Simulation summary

Compound & Symmetry & Functional & Result \\
\hline
Pd2Ge & P63/mmc & r²SCAN-L & density of states N(E) averaged over approximately EF ± 0.2 eV 0.536 states/eV per atom \\
MgFePd6 & I4mm & PBEsol & formation energy from the elements -0.27 eV/atom \\